Simulation summary

## surface reaction CH$_{3}$CHOH_ads → CH$_{3}$CHO_ads + H_ads on single-crystal Ru(0001)
RPBE//rev-vdW-DF2 results
remark: not checked against measurements
reaction energy relative to isolated adsorbed species, without coadsorbate interactions: -0.43 eV

## β-Si$_{3}$N$_{4}$(0001) with 6.0 surface NH$_{2}$ and 6.0 surface NH species per square nanometre, reaction N-H* + N-SiH2Cl* → (N)2SiH2* + HCl (later ligand exchange; following N-H* + SiH2Cl2 → N-SiH2Cl* + HCl; the grafted Si is bonded to one NH of the surface), surface cell area 1.50 nm²
HSE06-D3(BJ)//r²SCAN+rVV10 results
remark: not checked against measurements; may be largely strain; other bonds change too
ΔE$_{rxn}$ (separated products): 1.93 eV
reaction energy ΔE before by-product desorption, products adsorbed: 0.85 eV
desorption energy of the gaseous product: 1.08 eV

## scission of surface-bound Co(CO)(NO) into surface-bound Co(CO) and NO on the Al/Co termination of CoAl(110)
optB88-vdW//rev-vdW-DF2 results
remark: this method puts whole depositions too far uphill
reaction energy relative to isolated adsorbed species, without coadsorbate interactions: 0.40 eV

## NH$_{3}$* + O* → NH$_{2}$* + OH* on Mo(321)
RPBE//rev-vdW-DF2 results
remark: not checked against measurements
reaction energy relative to isolated adsorbed species, without coadsorbate interactions: -0.58 eV

## AlN(10$\bar{1}$0) with NH$_{2}$ on every surface Al and H on every surface N, one per atom, reaction N-H* + N-AlCl2* → (N)2AlCl* + HCl (later ligand exchange; following N-H* + AlCl3 → N-AlCl2* + HCl; the grafted Al is bonded to one N and two NH2 of the surface), surface cell area 0.93 nm²
r²SCAN+rVV10 results
remark: not checked against measurements
reaction energy to separated products at the most favourable site found: 2.69 eV

## surface reaction Al(N(CH$_{3}$)$_{2}$)3F(ads) → Al(N(CH$_{3}$)$_{2}$)3(ads) + F(ads) on IrAl(110) with mixed Al/Ir termination
optB88-vdW//rev-vdW-DF2 results
remark: this method puts whole depositions too far uphill
reaction energy relative to isolated adsorbed species, without coadsorbate interactions: 0.37 eV

## the reaction CCF3* → CCF2* + F* on Ir(111)
RPBE//rev-vdW-DF2 results
remark: not checked against measurements
reaction energy relative to isolated adsorbed species, without coadsorbate interactions: 0.61 eV

## the reaction Al(N(CH3)2)(dmap)* → Al(N(CH3)2)* + dmap* on Al-terminated θ-CuAl2(001), dmap: 1-dimethylamino-2-propoxide
rev-vdW-DF2 results
remark: this method puts whole depositions too far uphill
reaction energy relative to isolated adsorbed species, without coadsorbate interactions: 0.08 eV